Simulation summary

Compound  Space group  Theory  Remark  Formation energy from the elements [eV/atom]
Hf2ZrTaSi8  C222  DFT-PBE  -  -0.51
Hf6CN5  C2/m  DFT (LDA)  doubtful: it includes the strain energy of another functional's geometry  -2.02
Cd4S3O  P-43m  DFT-r2SCAN  doubtful: it includes the strain energy of another functional's geometry  -0.84
γ-Nb4N3  I4/mmm  PET-OMAD-S (machine-learned potential)  -  -1.19
Pt2STe  R3m  PET-MAD-S 1.6 (machine-learned potential)  doubtful: it includes the strain energy of another functional's geometry  -0.32
SnPb3SeS3  Pm-3m  DFT-r2SCAN  doubtful: it includes the strain energy of another functional's geometry  -0.60
Cs4SnGeI12  R-3m  r2SCAN+D3(BJ)-ATM  -  -1.25
Ce2O2Te (cerium oxytelluride)  I4/mmm  DFT-PBE  -  -2.80
TiSiGe  F222  MACE-MPA-0 (machine-learned potential)  -  -0.46
BiSb3SSe5  Cm  PBE+D3(BJ)  -  -0.28
InGa3PBi2Sb  Cm  DFT-PBE  -  -0.05
alpha-lithium gallate  -  WC  doubtful: it includes the strain energy of another functional's geometry  -2.04